DFT results

When the reaction Si-O + HCl → Si-Cl + H-O of one molecule with one Si-O bond in densified amorphous SiO2 (at one 1.63 Å bond picked as typical, with the attacked Si bonded to 4 O, and the leaving O to 2 Si at an angle of 124° to the bond) is calculated with r2SCAN+rVV10 (remark: this method missed its lab check on reaction energies; the glass is a bond-switching model; the attacked bond doesn't fully break), the ΔG_rxn (25 °C, each gas at 1 bar) is 2.42 eV, the ΔG_rxn (400 °C, each gas at 1 bar) is 3.04 eV and the ΔG_rxn (900 °C, each gas at 1 bar) is 3.83 eV. When the reaction Ga-O + HCl → Ga-Cl + H-O of one molecule with one Ga-O bond in amorphous Ga2O3 (at one 2.01 Å bond picked as typical, with the attacked Ga bonded to 6 O, and the leaving O to 3 Ga at angles of 107° and 131° to the bond) is calculated with r2SCAN+rVV10 (remark: this method missed its lab check on reaction energies; a learned potential made the glass; other bonds change too; the search is unsure in glasses with a metal; the molecule falls apart with no barrier), the ΔG_rxn (25 °C, each gas at 1 bar) is 1.31 eV, the ΔG_rxn (400 °C, each gas at 1 bar) is 1.93 eV and the ΔG_rxn (900 °C, each gas at 1 bar) is 2.71 eV. We ran r2SCAN+rVV10 on the reaction La-O + H2 → La-H + H-O of one molecule with one La-O bond in vitreous La2O3 (attack on La bonded to 7 O, cleaving one typical 2.41 Å bond to O that links 3 La, at 104° and 122° to that bond) (remark: this method missed its lab check on reaction energies; a learned potential made the glass; other bonds change too; the search is unsure in glasses with a metal; the attacked bond doesn't fully break; includes a lasting rearrangement of the glass; the product is barely a minimum) and found that its ΔG_rxn (25 °C, each gas at 1 bar) is 1.39 eV, its ΔG_rxn (400 °C, each gas at 1 bar) is 1.88 eV and its ΔG_rxn (900 °C, each gas at 1 bar) is 2.54 eV. We ran r2SCAN+rVV10 on the reaction Si-O + NH3 → Si-NH2 + H-O of one molecule with one Si-O bond in vitreous CaMgSi2O6 (single 1.7 Å bond picked for low TS energy, attacked Si 5-fold coordinated by O, leaving O 2-fold coordinated by Si, bond angle at that O 126°) (remark: this method missed its lab check on reaction energies; a learned potential made the glass; other bonds change too; the search is unsure in glasses with a metal) and found that its ΔG_rxn (25 °C, each gas at 1 bar) is 0.50 eV, its ΔG_rxn (400 °C, each gas at 1 bar) is 1.16 eV and its ΔG_rxn (900 °C, each gas at 1 bar) is 1.99 eV.